Computed values

At the r²SCAN level, an ordered alloy with N substituting for 1 of 8 As atoms in gallium arsenide in #216 (neutral Ga8As7N supercell, space group F-43m, uniaxial tension along [111], all other stress components relaxed) (remark: the structure may change to another form before the highest stress) shows an energy relative to the unstrained structure at 6.6% tensile strain of 32.2 meV atom⁻¹, an energy relative to the unstrained structure at 9.1% tensile strain of 49.0 meV atom⁻¹, an energy relative to the unstrained structure at 11.6% tensile strain of 71.7 meV atom⁻¹, an energy relative to the unstrained structure at 14.1% tensile strain of 99.5 meV atom⁻¹, an energy relative to the unstrained structure at 16.6% tensile strain of 131.2 meV atom⁻¹ and an energy relative to the unstrained structure at 19.1% tensile strain of 165.0 meV atom⁻¹.
According to r²SCAN, CoAl in Pm-3m (in biaxial tension in (111), equal strains in the plane, free along its normal) (remark: run without spin, though a magnetic state lies lower at the highest stress) has an elastic strain energy per atom under a biaxial strain of 24% of 1041.9 meV atom⁻¹.
According to r²SCAN, ruthenium in #225 ([221] tensile deformation with full transverse and shear relaxation) has an energy relative to the unstrained structure at 1% tensile strain of 2.2 meV atom⁻¹ and an energy relative to the unstrained structure at 2.5% tensile strain of 13.7 meV atom⁻¹.
According to r²SCAN, gallium antimonide in #216 ([100] tensile deformation with full transverse and shear relaxation) has an energy relative to the unstrained structure at 30% tensile strain of 434.5 meV atom⁻¹ and an energy relative to the unstrained structure at 32.5% tensile strain of 487.0 meV atom⁻¹.
According to r²SCAN, an ordered alloy with Cu on 1 of 16 Mo sites in Mo in Im-3m (neutral Mo15Cu cell of symmetry Pm-3m, in tension along [100], other stresses relaxed) has an energy relative to the unstrained structure at 12.5% tensile strain of 183.7 meV atom⁻¹, an energy relative to the unstrained structure at 13.8% tensile strain of 211.5 meV atom⁻¹ and an energy relative to the unstrained structure at 15% tensile strain of 238.3 meV atom⁻¹.
At the r²SCAN level, indium phosphide in #186 (wurtzite, (0001)[1-100] shear, all other stress components relaxed) shows an elastic strain energy per atom at a shear strain of 21% of 92.5 meV atom⁻¹, an elastic strain energy per atom at a shear strain of 24.5% of 122.1 meV atom⁻¹, an elastic strain energy per atom at a shear strain of 28% of 153.7 meV atom⁻¹, an elastic strain energy per atom at a shear strain of 31.5% of 186.5 meV atom⁻¹, an elastic strain energy per atom at a shear strain of 35% of 219.1 meV atom⁻¹ and an elastic strain energy per atom at a shear strain of 38.5% of 247.1 meV atom⁻¹.
According to r²SCAN, platinum dialuminide in #225 (C1 fluorite lattice, compression ∥ [110], all other σ_ij = 0) has an E_strain at 0.8% compressive strain of 0.4 meV atom⁻¹, an E_strain at 2% compressive strain of 2.5 meV atom⁻¹, an E_strain at 4% compressive strain of 8.8 meV atom⁻¹ and an E_strain at 5% compressive strain of 12.7 meV atom⁻¹.
At the r²SCAN level, an ordered alloy with Li substituting for 1 of 16 Cu atoms in copper in #225 (Cu15Li (neutral, Im-3m), loaded in tension along [110] with the transverse and shear stresses relaxed) shows an energy relative to the unstrained structure at 8.8% tensile strain of 22.0 meV atom⁻¹ and an energy relative to the unstrained structure at 10% tensile strain of 25.8 meV atom⁻¹.
At the r²SCAN level, disilicon dinitride oxide in #36 (sinoite-type, c < b < a setting, (100)[001] shear, all other stress components relaxed) shows an elastic strain energy per atom at a shear strain of 34.1% of 275.9 meV atom⁻¹ and an elastic strain energy per atom at a shear strain of 35% of 287.0 meV atom⁻¹.
According to r²SCAN, scandium trialuminide in #221 (L12, pulled along [211], free to relax laterally and in shear) has an energy relative to the unstrained structure at 1% tensile strain of 1.0 meV atom⁻¹, an energy relative to the unstrained structure at 2.5% tensile strain of 6.1 meV atom⁻¹, an energy relative to the unstrained structure at 5% tensile strain of 22.7 meV atom⁻¹, an energy relative to the unstrained structure at 7.5% tensile strain of 46.9 meV atom⁻¹, an energy relative to the unstrained structure at 10% tensile strain of 75.5 meV atom⁻¹ and an energy relative to the unstrained structure at 12.5% tensile strain of 106.6 meV atom⁻¹.
According to r²SCAN, NiAl3 in Pnma (cementite-type structure, axes c < a < b, in shear on (110) along [001], other stresses relaxed) has an elastic strain energy per atom at a shear strain of 1.4% of 0.7 meV atom⁻¹, an elastic strain energy per atom at a shear strain of 3.5% of 4.6 meV atom⁻¹, an elastic strain energy per atom at a shear strain of 7% of 17.9 meV atom⁻¹, an elastic strain energy per atom at a shear strain of 8.8% of 27.2 meV atom⁻¹, an elastic strain energy per atom at a shear strain of 10.5% of 38.0 meV atom⁻¹ and an elastic strain energy per atom at a shear strain of 12.2% of 50.1 meV atom⁻¹.
According to r²SCAN, strontium fluoride in #225 (fluorite lattice, pulled along [100], free to deform laterally and in shear) (remark: past the first instability in r2SCAN) has an energy relative to the unstrained structure at 47.5% tensile strain of 953.2 meV atom⁻¹, an energy relative to the unstrained structure at 50% tensile strain of 1038.8 meV atom⁻¹, an energy relative to the unstrained structure at 52.5% tensile strain of 1125.6 meV atom⁻¹, an energy relative to the unstrained structure at 55% tensile strain of 1213.2 meV atom⁻¹, an energy relative to the unstrained structure at 57.5% tensile strain of 1301.5 meV atom⁻¹ and an energy relative to the unstrained structure at 60% tensile strain of 1390.0 meV atom⁻¹.
At the r²SCAN level, ceria in #225 (fluorite lattice, pulled along [100], free to deform laterally and in shear) (remark: run without spin, though a magnetic state lies lower at the highest stress; past the first instability in r2SCAN) shows an energy relative to the unstrained structure at 37.5% tensile strain of 1335.6 meV atom⁻¹, an energy relative to the unstrained structure at 40% tensile strain of 1482.7 meV atom⁻¹, an energy relative to the unstrained structure at 42.5% tensile strain of 1632.4 meV atom⁻¹, an energy relative to the unstrained structure at 45% tensile strain of 1784.1 meV atom⁻¹, an energy relative to the unstrained structure at 47.5% tensile strain of 1937.1 meV atom⁻¹ and an energy relative to the unstrained structure at 50% tensile strain of 2090.6 meV atom⁻¹.
At the r²SCAN level, an ordered alloy with Sn substituting for 1 of 16 Ge atoms in germanium in #227 (neutral Ge15Sn supercell, space group R3m, uniaxial tension along [111], all other stress components relaxed) shows an energy relative to the unstrained structure at 15% tensile strain of 177.3 meV atom⁻¹, an energy relative to the unstrained structure at 17.5% tensile strain of 225.3 meV atom⁻¹ and an energy relative to the unstrained structure at 20% tensile strain of 272.9 meV atom⁻¹.
According to r²SCAN, ZrN in Fm-3m (in compression along [110], other stresses relaxed) (remark: past the first instability in r2SCAN) has an E_strain at 22% compressive strain of 973.0 meV atom⁻¹, an E_strain at 24% compressive strain of 1193.0 meV atom⁻¹, an E_strain at 26% compressive strain of 1437.8 meV atom⁻¹, an E_strain at 28% compressive strain of 1703.5 meV atom⁻¹, an E_strain at 28.5% compressive strain of 1771.6 meV atom⁻¹ and an E_strain at 29% compressive strain of 1840.3 meV atom⁻¹.
At the r2SCAN+rVV10 level, antimony telluride in #166 (tetradymite structure, [0001] tension, transverse and shear stresses relaxed) shows an energy relative to the unstrained structure at 1% tensile strain of 0.3 meV atom⁻¹, an energy relative to the unstrained structure at 2.5% tensile strain of 1.5 meV atom⁻¹, an energy relative to the unstrained structure at 5% tensile strain of 5.5 meV atom⁻¹, an energy relative to the unstrained structure at 7.5% tensile strain of 11.0 meV atom⁻¹, an energy relative to the unstrained structure at 8.8% tensile strain of 14.2 meV atom⁻¹ and an energy relative to the unstrained structure at 10% tensile strain of 17.4 meV atom⁻¹.
At the r²SCAN level, gallium phosphide in #186 (B4 structure, tensile axis ∥ [0001], uniaxial stress state) shows an energy relative to the unstrained structure at 1% tensile strain of 1.2 meV atom⁻¹, an energy relative to the unstrained structure at 2.5% tensile strain of 7.2 meV atom⁻¹, an energy relative to the unstrained structure at 5% tensile strain of 27.4 meV atom⁻¹, an energy relative to the unstrained structure at 7.5% tensile strain of 59.0 meV atom⁻¹, an energy relative to the unstrained structure at 10% tensile strain of 99.8 meV atom⁻¹ and an energy relative to the unstrained structure at 12.5% tensile strain of 146.9 meV atom⁻¹.
According to r²SCAN, ZnTe in F-43m (in tension along [100], other stresses relaxed) (remark: past the first instability in r2SCAN) has an energy relative to the unstrained structure at 30% tensile strain of 374.4 meV atom⁻¹, an energy relative to the unstrained structure at 32.5% tensile strain of 434.0 meV atom⁻¹, an energy relative to the unstrained structure at 35% tensile strain of 496.2 meV atom⁻¹, an energy relative to the unstrained structure at 37.5% tensile strain of 560.4 meV atom⁻¹, an energy relative to the unstrained structure at 40% tensile strain of 625.8 meV atom⁻¹ and an energy relative to the unstrained structure at 42.5% tensile strain of 691.2 meV atom⁻¹.
At the r²SCAN level, niobium trialuminide in #139 (D0₂₂, shear (001)/[110], all other stress components relaxed) shows an elastic strain energy per atom at a shear strain of 1.4% of 1.1 meV atom⁻¹, an elastic strain energy per atom at a shear strain of 3.5% of 7.0 meV atom⁻¹, an elastic strain energy per atom at a shear strain of 7% of 27.6 meV atom⁻¹, an elastic strain energy per atom at a shear strain of 10.5% of 61.0 meV atom⁻¹, an elastic strain energy per atom at a shear strain of 14% of 106.0 meV atom⁻¹ and an elastic strain energy per atom at a shear strain of 17.5% of 160.5 meV atom⁻¹.
According to r²SCAN, titanium aluminide in #123 (CuAu-type (L1_0), uniaxial strain along the (001) plane normal, no lateral relaxation) (remark: run without spin, though a magnetic state lies lower at the highest stress; past the first instability in r2SCAN) has an energy relative to the unstrained structure at 6% tensile strain of 31.5 meV atom⁻¹, an energy relative to the unstrained structure at 9% tensile strain of 67.9 meV atom⁻¹, an energy relative to the unstrained structure at 12% tensile strain of 115.5 meV atom⁻¹, an energy relative to the unstrained structure at 15% tensile strain of 172.3 meV atom⁻¹, an energy relative to the unstrained structure at 18% tensile strain of 236.7 meV atom⁻¹ and an energy relative to the unstrained structure at 21% tensile strain of 307.8 meV atom⁻¹.
According to r²SCAN, RuSi in Pm-3m (in shear on (123) along [-1-11], other stresses relaxed) (remark: past the first instability in r2SCAN) has an elastic strain energy per atom at a shear strain of 17.5% of 156.6 meV atom⁻¹, an elastic strain energy per atom at a shear strain of 21% of 209.9 meV atom⁻¹ and an elastic strain energy per atom at a shear strain of 24.5% of 261.8 meV atom⁻¹.
According to r²SCAN, cadmium sulfide in #216 ([100] tensile deformation with full transverse and shear relaxation) has an energy relative to the unstrained structure at 15% tensile strain of 60.9 meV atom⁻¹, an energy relative to the unstrained structure at 17.5% tensile strain of 85.6 meV atom⁻¹, an energy relative to the unstrained structure at 20% tensile strain of 115.1 meV atom⁻¹ and an energy relative to the unstrained structure at 22.5% tensile strain of 149.6 meV atom⁻¹.
According to r²SCAN, aluminum antimonide in #216 ([110] tensile deformation with full transverse and shear relaxation) has an energy relative to the unstrained structure at 15% tensile strain of 134.2 meV atom⁻¹, an energy relative to the unstrained structure at 17.5% tensile strain of 173.7 meV atom⁻¹, an energy relative to the unstrained structure at 20% tensile strain of 215.6 meV atom⁻¹, an energy relative to the unstrained structure at 22.5% tensile strain of 258.5 meV atom⁻¹, an energy relative to the unstrained structure at 25% tensile strain of 301.0 meV atom⁻¹ and an energy relative to the unstrained structure at 27.5% tensile strain of 342.0 meV atom⁻¹.
At the r2SCAN+rVV10 level, WSe2 in P63/mmc (2H polytype, in shear on (0001) along [2-1-10], other stresses relaxed) shows an elastic strain energy per atom at a shear strain of 8.8% of 5.5 meV atom⁻¹ and an elastic strain energy per atom at a shear strain of 10.5% of 6.8 meV atom⁻¹.